First-principles data

MACE-MPA-0 (machine-learned potential) predicts that CoMnP (P4/nmm) (remark: without LO-TO splitting) has an ω_max(Γ) of 391 cm⁻¹.

MACE-MPA-0 (machine-learned potential) gives ordered Mg₀.₅Cd₀.₅S₀.₇₅Se₀.₂₅ (Cmm2) a bulk modulus B of 50 GPa.